r²SCAN ΔSCF on r²SCAN+rVV10 geometries run on bare monoclinic-phase HfO2 (-111) substrate, Cl atom (bonded to Mo; 2.4 Å above the adsorbate-free surface's top heavy atom) of intact adsorbed MoOCl4, θ = 0.76 nm⁻² (remark: its lab check passed, but had no case like this) finished: binding energy Eb of the chlorine 2p3/2 level with respect to the vacuum level of the surface without adsorbates (calibrated to one measured line) = 204.29 eV